Calculated properties

crystal	symmetry	case	functional	remark	result
trigonal AlY3Mg2	P-3m1	-	PET-OMat-S (machine-learned potential)	-	lowest zone-center optical phonon frequency (negative if imaginary) 92.25 cm⁻¹
Li5NBr2	Immm	-	DFT (r2SCAN)	doubtful	directional harmonic mean hole mass ⟨1/m_h*⟩⁻¹ 4.759 mₑ
orthorhombic Pd4NiIr	Amm2	under biaxial strain of -0.75% in the (001) plane	DFT (PBEsol)	-	a 4.410 Å; b 2.679 Å; lattice parameter c 14.02 Å; mass density 13.56 g/cm³; average nearest-neighbor distance 2.661 Å; d_min(Ir–first shell) 2.679 Å
ZnTlGaSe2Te2	C2	-	PET-OMat-S (machine-learned potential)	without LO-TO splitting	ω_max(Γ) 225 cm⁻¹